Computed values

compound  symmetry  theory  density of electronic states at εF [per eV per atom]
Sc4P3S  Pm-3m  DFT-r2SCAN  0.22
ZrIrPdZn  F-43m  DFT-r2SCAN  0.53
Ni6Co3S8  Imm2  DFT-r2SCAN  0.63
Co25Ni4  I-43m  DFT-r2SCAN  0.96
La2PN4  Pnma  DFT-r2SCAN  0.42
Cr2FeCo9  P4/mmm  DFT-r2SCAN  0.84
BaCu2GaSe4  I-42m  DFT-r2SCAN  0.49
Ca3Ag2AuIn3  P-62m  DFT-r2SCAN  0.55
Nb6Sn5  Immm  DFT-r2SCAN  0.50
Y3Co7B2  R-3m  DFT-r2SCAN  0.34
Fe6CoRu  R-3m  DFT-r2SCAN  0.48
HfPdGe  P21/m  DFT-r2SCAN  0.21